Within PBEsol, YRhB₄ (Pbam) (r2SCAN structure, axes c < a < b) is found to have a mean Fermi velocity of 3.98 ×10⁵ m/s.
Within rev-vdW-DF2, the loss of one H atom from adsorbed COOH to the Al/Co-terminated CoAl(110) surface, leaving CO₂* and H* is found to have a O-H distance in the transition state (breaking bond) of 1.44 Å, a magnitude of the transition state's imaginary frequency (rigid slab) of 1311 cm-1, a net Bader charge on the adsorbate in the transition state of -1.03 e and a zero-point correction to the forward barrier of -0.23 eV.
Within rev-vdW-DF2, the reaction SiClF* → SiCl* + F* on Si-terminated tetragonal WSi2(112) is found to have a F-Si distance in the transition state (breaking bond) of 1.86 Å, a magnitude of the transition state's imaginary frequency (rigid slab) of 172 cm-1, a net Bader charge on the adsorbate in the transition state of -0.46 e and a zero-point correction to the forward barrier of -0.03 eV.
Within rev-vdW-DF2, the band of the torsion of OH bonded to Ga (the 4th highest in wavenumber of 4 such; one mode per cell) on GaN(0001), with OH on three in four of the top Ga atoms and H2O on the rest (1.0 nm² cell) (remark: not checked against measurements; the slab has an unscreened polarization field) is found to have an infrared intensity (per cell, field normal to the surface) of 0.9 km/mol.
Within rev-vdW-DF2, a layer of atomic F on the Ni/Si-terminated NiSi(111) surface (axes b < a < c, 10.4 F atoms/nm²) (remark: this method missed its lab check on pure metals; metastable, as a structure with a displaced host atom lies lower) is found to have a mean adsorption energy per F atom (F taken from gaseous HF minus ½ H2, negative if exothermic) of -1.20 eV.
Within RPBE on rescaled PBEsol geometries, cleavage through a sheet of Ru on Co sites in the (0001) plane of Co (P6₃/mmc) (4.78 Ru per nm² or 1 per 4 primitive cells of the plane, neutral cell, cut between atomic planes 1.98 Å apart) (remark: not checked against measurements) is found to have a relaxed work of separation (both faces together) of 3.70 J/m².
Within transition-state theory on r2SCAN+rVV10, SnCl4 adsorbed on a-SiO₂ (4.1 OH/nm²) (1.45 nm² cell, gas at 10 Pa) (remark: not checked against measurements; one patch of a glass that a learned potential made; the slab has a lower form) is found to have a log10 of the equilibrium fractional coverage by the intact molecule, ignoring reactions (250 °C) of -6.4.
an O vacancy near the interface of amorphous HfO2 on monolayer WS2 (5.2 Å into the amorphous HfO2 from interface 1, at a site bonded to 4 Hf, Fermi level at the VBM of monolayer WS2, against O2 molecules) was studied in r2SCAN+rVV10 (remark: one site in one model; not checked against measurements), where its formation energy (charge +1) equals 4.52 eV and its formation energy (charge 0) equals 6.40 eV.